crystal, case, functional, remark, shortest Ru-Ru bond distance [angstrom], d_max(Ru–Ru) [angstrom], substrate–adsorbate bond distance d(Ru–W) [angstrom]
Ru(0001) with a quarter monolayer of atomic oxygen adsorbed at hcp hollows in a (2×2) arrangement, "surface Ru atom (bonded to 9 Ru, and to W of the adsorbate; 1.3 Å below the adsorbate-free surface's top heavy atom) beside reacted WCl6 (split into Cl4W (on O and Ru) and 2 × Cl (on Ru)), adsorbate coverage of 0.99 per nm²", r²SCAN+rVV10, other products may be lower, 2.51, 2.75, 2.53